formula, space group, theory, result
CsRbHfTe3, C2/c, r²SCAN+rVV10, occupation n_5p per Cs atom 6.0; centroid of the occupied Cs 5p PDOS (E_VBM = 0) -8.81 eV; occupation n_4p per Rb atom 6.0; centroid of the occupied Rb 4p PDOS (E_VBM = 0) -11.36 eV; occupation n_5d per Hf atom 2.7; occupation n_5s per Te atom 1.8
CuPt₂Ca₂, "C2/c, #15", r²SCAN, occupation n_5d per Pt atom 9.4; occupied Pt 5d band center relative to the Fermi level -3.06 eV; occupation n_3d per Cu atom 9.8; occupied Cu 3d band center relative to the Fermi level -2.59 eV
FeTlO₃, "Pnma, #62", r²SCAN+U, occupation n_2p per O atom 5.0; centroid of the occupied O 2p PDOS (E_VBM = 0) -2.61 eV
GdLiK₂Cl₆, "Fm-3m, #225", r²SCAN+rVV10 shifted to the HSE06 gap, threshold energy for direct absorption of 10 per micrometer 7.38 eV; 589 nm absorption coefficient due to k-conserving transitions 0.00 per μm; maximum theoretical PV efficiency for a 0.5-micrometer-thick absorber (direct absorption only) 0.0 %
Ca3PdAg2, P4/mmm, r²SCAN, small-sphere absorption in water over the 400–700 nm range 47 μm²/μm³; small-sphere absorption in water over the 700–1350 nm range 4.6 μm²/μm³
PdRh₆Ru, "P4/mmm, #123", r²SCAN, small-sphere absorption in water over the 400–700 nm range 6.3 μm²/μm³; small-sphere absorption in water over the 700–1350 nm range 1.3 μm²/μm³
Y3Co2Ge4, C2/m, r²SCAN, enthalpy of formation -0.72 eV atom⁻¹
Hf5Fe4Zn, P4/mmm, r²SCAN, average volume per atom 16.0 A^3/atom
C₁₆H₁₈N₂O₃, "P2₁, #4", r²SCAN+rVV10, enthalpy of formation -0.21 eV atom⁻¹
Pd3Se, Cmcm, r²SCAN, enthalpy of formation -0.14 eV atom⁻¹
SnNbSb, "Fmmm, #69", r²SCAN, real relative permittivity (n² − k²) at 633 nm 16; imaginary permittivity ε″ at 633 nm 23
Al₃Zn₂Hf, "Cmmm, #65", r²SCAN, computed E_g^SOC 0.00 eV
Pd₈ZrMg₂, "C2/m, #12", r²SCAN, average Bader charge of Mg 1.59 e; average Bader charge of Zr 1.83 e; average Bader charge of Pd -0.63 e
ScTa₂P₆O₂₁, "P2₁/c, #14", r²SCAN, total magnetic moment per atom 0.03 μ_B/atom
RhCoCuS₄, "P4₁22, #91", r²SCAN, enthalpy of formation -0.54 eV atom⁻¹
AlInNi₂La₂, "Cm, #8", r²SCAN, "plasma frequency ω_p 2.91 eV; square root of the mean-square Fermi velocity 3.73 ×10⁵ m/s; ρ_0 × λ 23.4 ×10⁻¹⁶ Ω m²; ħω_p,min 2.57 eV; ω_p,max 3.30 eV; ρ_0λ along the best axis 18.1 ×10⁻¹⁶ Ω m²"
Ti₂AlSr₃O₉, "P-3m1, #164", r²SCAN, mean Bader atomic volume of strontium 15.2 Å³; mean Bader atomic volume of aluminum 3.1 Å³; mean Bader atomic volume of titanium 6.6 Å³; mean Bader atomic volume of oxygen 12.5 Å³
Rh₄RuTa₅, "P4/mmm, #123", r²SCAN, absorptive part of the interband relative permittivity at 0.5 eV 81; absorptive part of the interband relative permittivity at 0.75 eV 29; absorptive part of the interband relative permittivity at 1 eV 19; absorptive part of the interband relative permittivity at 1.25 eV 17; absorptive part of the interband relative permittivity at 1.5 eV 16; absorptive part of the interband relative permittivity at 2 eV 25
Y₈PSe₃S₄, "R-3m, #166", r²SCAN, hyperbolic spectral bandwidth Δ(ħω) 0.00 eV; average interband ε₂ between 800 and 2500 nm 26
Ti2Fe3Sn2, R3m, r²SCAN, average Bader charge of Ti 1.21 e; average Bader charge of Fe -0.48 e; average Bader charge of Sn -0.49 e
Zn₉LaSr₂, "R-3m, #166", r²SCAN, "plasma frequency ω_p 4.12 eV; square root of the mean-square Fermi velocity 5.31 ×10⁵ m/s; ρ_0 × λ 16.3 ×10⁻¹⁶ Ω m²; ħω_p,min 3.69 eV; ω_p,max 4.32 eV; ρ_0λ along the best axis 15.2 ×10⁻¹⁶ Ω m²"
ZnPt₆Cr, "P4/mmm, #123", r²SCAN, density of states at the Fermi level 1.20 per eV per atom
BiBa₄S₂, "Cmcm, #63", HSE, computed E_g 0.06 eV
CH₄EuNaO₇P₂, "P2₁/c, #14", r²SCAN+rVV10 shifted to the HSE06 gap, refractive index in the long-wavelength limit 1.69; electronic dielectric constant 2.85; 589 nm refractive index 1.73; double refraction at long wavelengths 0.083; 589 nm birefringence 0.124; Abbe no. 16
LaAuGaAl2, Imm2, r²SCAN, "plasma frequency ω_p 4.20 eV; square root of the mean-square Fermi velocity 7.63 ×10⁵ m/s; ρ_0 × λ 22.4 ×10⁻¹⁶ Ω m²; ħω_p,min 3.97 eV; ω_p,max 4.41 eV; ρ_0λ along the best axis 20.7 ×10⁻¹⁶ Ω m²"
HfMnBa₂Se₅, "Cmc2₁, #36", r²SCAN+rVV10, electron m* (∥ a) 0.22 m₀; m_e* along c 0.96 m₀; m_e*[010] 3.3 m₀
Ca2CrO4, Pna21, r²SCAN+U, total magnetic moment per atom 0.00 μ_B/atom
La2Pt9Ga, Cmmm, r²SCAN, "L* 83; a* coordinate in CIELAB color space 0.00; CIELAB b* (+ yellow, − blue) 5; C*_ab 5"
Ga₂CdSe₂S₂, "C2, #5", r²SCAN+rVV10, n-type DOS effective mass 0.21 m₀; N_C (300 K) 2.3e+18 cm^-3; gap to the next-higher conduction band 1.15 eV; effective mass (holes) 0.88 m₀; hole density-of-states effective mass 0.96 m₀; effective density of states for holes at room temperature 2.4e+19 cm^-3
MnS₂, "P6₃mc, #186", r²SCAN+rVV10, n-type DOS effective mass 2.4 m₀; N_C (300 K) 9.3e+19 cm^-3; splitting between the lowest CB and the next like-spin CB 0.00 eV; effective mass (holes) 0.63 m₀; hole density-of-states effective mass 1.1 m₀; effective density of states for holes at room temperature 2.8e+19 cm^-3
Y4NiPt3, Pm, r²SCAN, shear modulus 31.4 GPa; elastic modulus 85.4 GPa; Poisson's ratio σ 0.36; crystallographic density D_x 9.58 g cm⁻³; bulk modulus B 100 GPa; universal elastic anisotropy index 0.76
MgCu₆OF₁₁, "P1, #1", r²SCAN, enthalpy of formation -1.88 eV atom⁻¹